Computed values

Task: estimate the DFT (PBE) result for Ta₄PtB₄ (space group Immm).
Answer: formation energy -0.74 eV/atom